Calculated properties

crystal	case	theory	remark	NQCC of ¹¹⁵In [MHz]	quadrupole asymmetry parameter
cubic In2O3	nearest-neighbor O_i–Hf_In pair, charge 0, spin 1/2, on the In site with 6 O at a mean 2.19 Å, about C1 symmetry, nucleus: In with 6 O at 2.12 to 2.27 Å, 2.58 Å from the atom with the most spin	HSE06 hybrid DFT	this charge is never the stable one; the sign means little, as η is near 1	-158	0.99